Simulation summary

When trigonal B6C6LiMgNa2 in P312 is calculated with DFT-PBEsol, the average volume per atom is 9.6 Å³ per atom.
We ran DFT-r2SCAN on monoclinic AgAuGe2Te6Tl2(110) surface in C2/c (remark: may be polar) and found that its surface formation energy is 0.19 J m⁻².
We ran PBEsol, with HSE06's band energies on BeGeN2 in Pmc21 (carriers: holes) and found that its full-matrix-element hole mobility along the axis where it is largest is 270 cm²/(V s), its hole weighted mobility μw (mobility × DOS mass^(3/2)) is 180 cm²/(V s), its momentum scattering time of holes is 76 fs, its p-type Seebeck coefficient magnitude predicted by that model for 10¹⁸ carriers/cm³ is 460 μV K⁻¹, its acoustic-phonon contribution to the hole resistivity, to the nearest 5% is 25 % and its hole density-of-states effective mass (HSE06 bands) is 1.18 m0.
We ran r2SCAN+U on tetragonal CaO8ThV2 in I-4m2 and found that its total magnetic moment per atom is 0.00 Bohr magnetons per atom.
We ran DFT-r2SCAN on monoclinic O7Sc5 in C2/m and found that its bulk modulus B is 193 GPa.
When trigonal Au2CuTaTe4 in P3_1 is calculated with DFT-r2SCAN, the total magnetic moment per atom is 0.00 Bohr magnetons per atom.
We ran r2SCAN+rVV10 on Ga3N2O2F11 in C2/m and found that its volumetric mass density is 3.54 g/cm3, its energy above the convex hull of competing phases is 35 meV/atom and its cohesive energy per atom is 4.01 eV per atom.
We ran DFT-r2SCAN on monoclinic AlCo4Fe in C2/m and found that its formation enthalpy is -0.21 eV per atom.